DFT results

* LaSc3O6 (space group Imm2), +0.5% isotropic strain within the (010) plane: r²SCAN effective mass of electrons 2.10 m_0
* Y3NbO7 (space group Cmcm), +1.6% isotropic strain within the (001) plane: GGA-PBEsol (remark: doubtful) effective mass of electrons 1.60 m_0
* C28H14O6 (space group P2_1/c), at 2 GPa: HSE06+D3(BJ) effective mass of electrons 1.96 m_0
* KClF6 (space group R-3m), biaxially strained by +1.6% in the (11-20) plane, cell otherwise fixed: r²SCAN (remark: doubtful) effective mass of electrons 1.85 m_0
* Mg6Te5Se (space group C2/m), -3.6% uniaxial strain along [010], other dimensions held: GGA-PBEsol effective mass of electrons 0.23 m_0
* InAl6Sb7 (space group R3), on the lattice of InGa6Sb7: HSE effective mass of electrons 0.29 m_0
* C3H5N3O8 (space group Cmc2_1), at 2 GPa: r2SCAN+D4 (remark: doubtful) effective mass of electrons 6.38 m_0
* Cu4Sb4Se3STe4 (space group Pm), -2% isotropic strain within the (001) plane: r2SCAN+D3(BJ) effective mass of electrons 0.15 m_0
* Pb3Ti2SnO9 (space group Cm), -1.5% uniaxial strain parallel to [001]: AM05 (remark: doubtful) effective mass of electrons 1.29 m_0
* Li4HF3 (space group Pm-3m), +0.75% uniaxial strain parallel to [111]: WC effective mass of electrons 1.21 m_0
* ruthenium tetraoxide (space group C2/c), +2% isotropic strain within the (001) plane: r2SCAN+D3(BJ) effective mass of electrons 2.32 m_0
* HfSnS2Se2 (space group P-3m1): r2SCAN-L effective mass of electrons 0.45 m_0
* Na2InGaS4 (space group Amm2): sX-LDA effective mass of electrons 0.23 m_0
* arsenic(V) chloride (space group C2/m), at 1.5 GPa: rev-vdW-DF2 effective mass of electrons 0.40 m_0
* C2H6Cd (space group P2_1/c): r2SCAN+D3(BJ) effective mass of electrons 0.91 m_0
* orthorhombic Bi2Se3 (space group Pnma), -0.75% biaxial strain in the (001) plane: r²SCAN effective mass of electrons 0.30 m_0 [experiment: unstrained Bi2Se3 (R-3m): electron mass = 0.155 m_e]